Calculated properties

crystal; symmetry; system; theory; calculated band gap [eV]; lab value
Co4PtSi5; P4/m; -; HSE06; 0.0; -
R-phase NiTi; P-3, no. 147; +1% biaxial strain in the (0001) plane; PBEsol; 0.0; unstrained NiTi (phase not stated): band gap = 0 eV (metallic, no gap)